Computed values

According to r2SCAN, VCrRuGa (F-43m) has an intensity reflection coefficient at 450 nm of 53 %, an intensity reflection coefficient at 550 nm of 51 %, an intensity reflection coefficient at 633 nm of 51 % and an intensity reflection coefficient at 650 nm of 50 %. According to r2SCAN+U, KCr2O4 (P2/m) has an average Bader volume of K of 18.5 Å³, an average Bader volume of Cr of 7.3 Å³ and an average Bader volume of O of 13.6 Å³. According to r2SCAN, HfMnIr2 (Fm-3m) has a formation energy from the elements of -0.81 eV per atom. According to r2SCAN, TaFe2Ni9 (P4/mmm) has a ρλ figure of merit along the worst transport axis of 155 ×10⁻¹⁶ Ω m². At the r2SCAN level, La4RhSi3 (Pmm2) shows a Drude plasma frequency of 2.30 eV, an RMS Fermi velocity of 2.69 ×10⁵ m/s, a product of resistivity and mean free path of 27.7 ×10⁻¹⁶ Ω m², a lowest free-carrier plasma energy of 1.20 eV, a max. plasma freq. of 3.11 eV and a best-axis ρλ of 17.0 ×10⁻¹⁶ Ω m². At the r2SCAN+U level, CaCmV2O6 (Pc) shows a Cm magnetic moment of 6.39 μ_B. At the r2SCAN level, ErNiSi2 (Cmcm) shows an imaginary dielectric function ε_2 (interband only) at 3 eV of 14 and an imaginary dielectric function ε_2 (interband only) at 5 eV of 9.6. At the r2SCAN level, CrMnSi2 (P2_1) shows an elastic tensor component C44 of 123 GPa, an elastic tensor component C55 of 122 GPa, an elastic tensor component C66 of 120 GPa, an elastic tensor component C15 of -2.4 GPa, an elastic tensor component C25 of -2.4 GPa and an elastic tensor component C35 of -4.3 GPa.